We ran r2SCAN+rVV10 on CsBaZnBr5 in C2/c and found that its atomic volume is 40.5 Å³/atom.